DFT results

1. Mn<sub>3</sub>NbFe<sub>2</sub> [P4/mmm, #123]: DFT (LDA) (remark: doubtful: it relaxed to a cell whose proportions differ from the given one's by over 8%) total magnetic moment per atom 1.0 μB per atom